Al-Lu compound Al2Lu (Fd-3m), point defect Lu_i, one host Al atom pushed out of its lattice position by r²SCAN + dilute-defect thermodynamics (remark: not checked against measurements; may not be converged with the cell's size) → low-temperature effective formation energy at exact stoichiometry 5.07 eV
Ni-Al compound Ni2Al3 (P-3m1), point defect Ni_Al, Al site, Wyckoff position 2d by RPBE + dilute-defect thermodynamics (remark: not checked against measurements) → low-temperature effective formation energy at exact stoichiometry 2.23 eV